{"compound": "ThFe2", "space_group": "Fd-3m", "method": "AM05", "density of states within about 0.2 eV of the Fermi energy [states/eV per atom]": 1.360, "spin polarisation in the vicinity of the Fermi level [%]": -53.81, "largest atomic spin magnetic moment [μB]": 1.650}